DFT results

| crystal | case | functional | remark | instantaneous projectile kinetic energy (t = 33.6 fs) [eV] |
|---|---|---|---|---|
| rearranged form of amorphous Si3N4 with NH2 and NH | one impact of a neutral 25 eV H atom, incident along the normal, on a line that passes 1.12 Å from N 4.2 Å below the top and 0.41 Å from Si 5.2 Å below the top, slab at 0 K, depths below the host's highest atom, negative above it | r2SCAN molecular dynamics | one trajectory, not a mean; a learned potential made the glass | 21.33 |